DFT results

| formula | symmetry | case | method | volume per atom [A^3/atom] |
|---|---|---|---|---|
| Mo-Pt compound MoPt | Pmma, no. 51 | ε_biax = -0.8% in the (010) plane | r2SCAN+SOC | 15 |
| Ba-Ag-Ga compound BaAg3Ga | I4mm, no. 107 | - | PBEsol+U | 23 |